{"formula": "gaseous Cu(OH)2", "case": "name: dihydroxocopper", "xc": "binary-encounter-Bethe (BEB) theory on G0W0 levels//ωB97X-D3(BJ)", "remark": "not checked against measurements", "total electron-impact ionization cross section at 100 eV [Å²]": 7.55, "total electron-impact ionization cross section at 200 eV [Å²]": 6.93, "total electron-impact ionization cross section at 500 eV [Å²]": 4.73, "total electron-impact ionization cross section at 1000 eV [Å²]": 3.08}
{"formula": "beryllium-doped ZnO, hexagonal BN-like polymorph with planarity enforced, 25% cation-site doping", "case": "epitaxially strained to the (0001) plane of the wurtzite phase at +1% biaxial strain, single Zn36Be12O48 SQS", "xc": "r²SCAN+rVV10", "effective coordination number of Zn": 3.5, "mean bond length of Zn [Å]": 1.918, "effective coordination number of Be": 3.0, "mean bond length of Be [Å]": 1.574, "effective coordination number of O": 2.6, "mean bond length of O [Å]": 1.750}
{"formula": "monoclinic HfO2", "sg": "P21/c", "case": "Lu–Ti complex (Lu_Hf–Ti_Hf), +2 charge state, S = 3/2, symmetry close to C1", "xc": "HSE06", "net spin on all the Hf atoms [electrons]": -0.08, "net spin on all the Lu atoms [electrons]": -0.01, "net spin on all the O atoms [electrons]": 3.14, "net spin on all the Ti atoms [electrons]": -0.06}
{"formula": "bare w-ZnO(10-10)", "case": "surface Zn atom (bonded to 3 O, and to C of the adsorbate; 0.3 Å above the adsorbate-free surface's top heavy atom; one of 2 alike) beside the adsorbed product of the step AlMe2* → AlMe* + Me* (earlier: AlMe3 monomer dissociates at its bond to Me), coverage = 0.75/nm2", "xc": "r²SCAN+rVV10", "remark": "the product may have lower forms", "shortest bond length Zn-O [Å]": 2.05, "longest bond length Zn-O [Å]": 2.18, "bond length Zn-C (to the adsorbate) [Å]": 1.95}
{"formula": "a-Al2O3-coated SnO(001)", "case": "Al atom (bonded to 4 O at 1.87 to 1.94 Å and 1 Sn at 2.66 Å; 1.3 Å from the defect's centre; 0.6 Å into the amorphous Al2O3 from the interface) at a regular Sn-Al bond with added H (charge +1; 0.3 Å into the SnO from the interface) in a stack", "xc": "HSE06 ΔSCF on HSE06+D3(BJ) geometries", "remark": "atoms' shifts narrowly missed their lab check; one small model of the interface; the passivant doesn't stay bonded at the defect; the named bond stays whole, and another breaks; the frozen core made Al's shifts 12% off in test molecules", "core-level Al 2p binding-energy shift (relative to the mean line inside the amorphous Al2O3 without the defect) [eV]": 0.66}
{"formula": "uncoated ZrN(100) substrate", "case": "ordered monolayer of the carboxylic acid C5H10O2 (R-COOH → RCOO* + ½ H2, R = butyl), molecular coverage 4.77 nm⁻², 1 per periodic cell", "xc": "optB88-vdW on rev-vdW-DF2 geometries", "remark": "this kind of calculation missed its lab check; such changes were mostly too negative; noisy by about 0.05 eV", "change in work function on coating [eV]": 0.19}
{"formula": "h-BN", "case": "C–Mg complex (C_B–Mg_B), at the measured lattice, charge 0, C1 symmetry, local vibrational mode: the only one, mainly a stretch of N-C", "xc": "r2SCAN", "remark": "may lie within the host's longitudinal optical band", "share of the mode's kinetic energy (on the defect's C)": 0.43, "share of the mode's kinetic energy (on an N 1.30 Å from the defect's C)": 0.27, "share of the mode's kinetic energy (on an N 1.39 Å from the defect's C)": 0.02, "angle of the motion from the c axis (for the defect's C) [degrees]": 86}
{"formula": "surface obtained by adding 10.9 H atoms per nm² to bare Al(111)", "case": "recoil ejection of AlH from the surface, kick along the outward normal to the group AlH as a whole, which has 3 Al-Al and 3 Al-H bonds to the surface and whose Al lies 1.58 Å below the highest atom, 0.83 nm² cell at 0 K, one trajectory after a recoil of 4.123 eV, the departing fragment being the kicked atoms with any ligands that hung on them, less any that have broken away", "xc": "r²SCAN molecular dynamics", "remark": "the fragment may still share charge with the slab where its flight was stopped", "rise of the departing fragment (at 9.92 fs) [Å]": 0.51, "rise of the departing fragment (at 21.53 fs) [Å]": 1.03, "rise of the departing fragment (at 36.63 fs) [Å]": 1.53, "rise of the departing fragment (at 52.77 fs) [Å]": 2.02, "rise of the departing fragment (at 69.83 fs) [Å]": 2.50, "rise of the departing fragment (at 94.53 fs) [Å]": 3.00}
{"formula": "ordered GeSe0.25S0.75", "sg": "P-1", "case": "Al in an interstitial position, alloy with an ordered atomic arrangement", "xc": "DD-RSH-CAM + a hydrogenic model with r²SCAN's band mass", "remark": "a lower state may be missing; this method missed its lab check", "transition level above valence band (+1/0) [eV]": 1.54, "transition level below conduction band (+1/0) [eV]": 0.03}
{"formula": "Si2N2O", "sg": "Cmc21", "case": "Al–P complex (Al_Si–P_Si), charge state 0, C1 symmetry", "xc": "HSE06 at r²SCAN's lattice", "bond length P-O (at the defect) [Å]": 1.514}
{"formula": "gas-phase RhF6 + Ga(CH3)3 ligand-exchange product complex before dissociation into Rh(CH3)F5 and Ga(CH3)2F", "case": "total spin 3/2", "xc": "ωB97X-D3(BJ)", "Ga-F distance (bond that the reaction forms) [Å]": 1.76, "Ga-F Mayer bond order (bond that the reaction forms)": 0.97}
{"formula": "SiHF-Si + H2SO5 reaction (aqueous Si-Si oxidation, Si(100) modeled as an edge of the H-terminated Si10 cage)", "case": "multi-step oxidation pathway, 3 extra explicit waters, 1 mol L⁻¹ pre-associated etchant", "xc": "ωB97M-V/C-PCM//B3LYP-D4", "remark": "this method missed its lab check", "Gibbs energy of the reactant complex relative to the separated reactants (25 °C) [kJ/mol]": 29.5, "Gibbs energy of the first transition state relative to the separated reactants (Si-O forms and H transfer, 25 °C) [kJ/mol]": 102.0, "Gibbs energy of the intermediate relative to the separated reactants (adduct, 25 °C) [kJ/mol]": 95.2, "Gibbs energy of the second transition state relative to the separated reactants (Si-O forms, Si-Si breaks, O-O breaks and H transfer, 25 °C) [kJ/mol]": 113.8, "Gibbs energy of the product complex relative to the separated reactants (25 °C) [kJ/mol]": -481.2}
{"formula": "amorphous indium gallium oxide with an atomic In:Ga ratio of 3:1", "case": "In atom (bonded to 5 O; to 4 O without the defect; 3.83 Å from the defect) at an O vacancy holding one H (charge +1; as H on metal; the missing O was bonded to 2 In and 2 Ga; nearest metals Ga at 1.9 Å, In at 2.3 Å, Ga at 2.4 Å, In at 2.5 Å and Ga at 3.4 Å)", "xc": "LAK on r²SCAN geometries", "remark": "such values missed their lab check, which had only other elements; a learned potential made the glass; the structure isn't a minimum in HSE06; includes a lasting rearrangement of the glass", "quadrupole coupling C_Q of ¹¹⁵In [MHz]": -161}
{"formula": "one H atom on a suspended h-BN monolayer with a V_B whose 3 rim atoms are O-substituted", "case": "TS geometry for crossing the membrane", "xc": "r²SCAN+rVV10", "distance from the sheet's mid-plane [Å]": 1.15, "Bader charge of H [e]": 0.40, "magnetic moment in the PAW sphere of H [μB]": 0.07, "shortest distance from the guest H to the sheet's O [Å]": 1.06, "largest displacement of an atom of the sheet [Å]": 0.39, "deformation energy of the sheet [eV]": 0.69}
{"formula": "bare W(110)", "case": "ordered monolayer of the phosphonic acid C11H23O3P (R-PO(OH)2 → RPO3H* + ½ H2, R = undec-10-enyl), 4.04 molecules per nm², 2 per cell", "xc": "r²SCAN+rVV10 on rev-vdW-DF2 geometries", "remark": "this kind of calculation missed its lab check; such changes were mostly too negative", "change in work function on coating [eV]": -2.74}
{"formula": "Si(100)-(2×1), with one H on each dimer atom, then modified (added HF: 0.8 per nm²)", "case": "recoil ejection of H from the surface, kick along the outward normal to the H atom, which has 1 H-Si bond to the surface and lies 0.01 Å below the highest atom, 1.18 nm² cell at 0 K", "xc": "RPBE on r²SCAN geometries", "remark": "the same calculation in r2SCAN missed its lab check on differences between elements' cohesive energies", "frozen-atom removal energy (to take neutral H far away with every atom frozen) [eV]": 3.35}
{"formula": "amorphous phase of Ti36Si24C40", "case": "generated by the melt-quench method, ionic motion neglected", "xc": "r²SCAN + Kubo-Greenwood on PBEsol geometries", "remark": "this method missed its lab check on glasses; glasses richer in Si come out far too low; some light atoms bonded to each other; not fully relaxed; a learned potential made the glass", "residual resistivity [μΩ cm]": 243}
{"formula": "NbAl3", "sg": "I4/mmm", "case": "vacancy-mediated migration of Ni, Al sublattice, paired with V_Al, rich limits at the elemental references or the onset of spontaneous vacancy formation, other compounds not considered", "xc": "r2SCAN", "remark": "this method missed its lab check; diffusion in real samples may be far faster", "activation energy of diffusion with equilibrium vacancies (Nb-rich) [eV]": 3.74, "activation energy of diffusion with equilibrium vacancies (Al-rich) [eV]": 4.38}
{"formula": "amorphous silicon oxycarbide with 9% C and no H (modelled as Si42C10O64)", "case": "reaction Si-C + H2S → Si-SH + H-C of one molecule with one Si-C bond, mean over 3 typical bonds", "xc": "PBE0-D3(BJ) on r²SCAN+rVV10 geometries", "remark": "barely checked against measurements; the glass is a bond-switching model; probably about 0.2 eV too low, to judge by coupled cluster on molecules; many such bonds gave no path", "transition-state energy (relative to the free gas and the empty glass) [eV]": 2.66, "activation barrier (from the molecule's lowest state beside the bond) [eV]": 3.14}
{"formula": "CaO", "sg": "Fm-3m", "case": "tensile loading in the [100] direction, uniaxial stress state", "xc": "r2SCAN", "transverse strain (perpendicular to the load and to [010], at 1% tensile strain) [%]": -0.2, "transverse strain (perpendicular to the load and to [010], at 2.5% tensile strain) [%]": -0.5, "transverse strain (perpendicular to the load and to [010], at 5% tensile strain) [%]": -0.9, "transverse strain (perpendicular to the load and to [010], at 7.5% tensile strain) [%]": -1.3}
{"formula": "amorphous phase of In-Ga-Zn-O with 1:1:2 cation stoichiometry", "case": "metal atom (of those within 4 Å) whose 1s level changes most at interstitial H (charge +1)", "xc": "r²SCAN ΔSCF", "remark": "not checked against measurements; a learned potential made the glass; without the cell's charged background, about 0.2 eV higher per unit of positive charge; some sites include a lasting rearrangement of the glass", "core-level Zn 2p binding-energy shift (relative to its element's mean in the defect-free film, mean over 17 sites where that is Zn) [eV]": 0.21, "core-level Zn 2p binding-energy shift (relative to its element's mean in the defect-free film, lowest of 17 sites where that is Zn) [eV]": -0.28, "core-level Zn 2p binding-energy shift (relative to its element's mean in the defect-free film, highest of 17 sites where that is Zn) [eV]": 0.59}
{"formula": "Al3Ti", "sg": "I4/mmm", "case": "random distribution of Ti on the Al sublattice, D022 structure, 3.1 per 100 lattice sites (4% of the Al sites), ferromagnetic starting moments, static lattice, direction-averaged, two-current model with spin channels in parallel", "xc": "r²SCAN + Kubo-Greenwood on PBEsol geometries", "remark": "spin mixing could raise it; this functional tends to overestimate metals' moments; relaxed without spin", "residual resistivity [μΩ cm]": 70.8, "residual resistivity per defect concentration [μΩ cm per % of sites]": 23}
{"formula": "TiO2-terminated tetragonal SrTiO3(001), initially bare, with 9.9 O per nm² each replaced by 2 F", "case": "lateral cell area of 1.21 nm²", "xc": "r²SCAN+rVV10", "remark": "a rebuilt layer, which a real surface needn't reach; the slab may be too thin", "number of broken back bonds in the cell": 35}
{"formula": "wurtzite GaN", "case": "Cd–Ga complex (Cd_Ga–Ga_i), q = 0", "xc": "r2SCAN", "Bader charge of N (one atom 3.0 Å from the defect's centre) [e]": -1.58, "Bader charge of N (one atom 3.1 Å from the defect's centre) [e]": -1.57, "Bader charge of Ga (one atom 3.5 Å from the defect's centre) [e]": 1.30, "Bader charge of N (mean over 2 atoms 3.8 Å from the defect's centre) [e]": -1.61, "Bader charge of Ga (one atom 4.3 Å from the defect's centre) [e]": 1.61}